Computed values

AM05 run on zinc-blende AlAs in F-43m, -3% (001) biaxial strain finished: calculated minimum vertical band gap = 1.970 eV [expt.: unstrained AlAs (F-43m): smallest direct gap 3.02 eV (298 K, at zone centre)]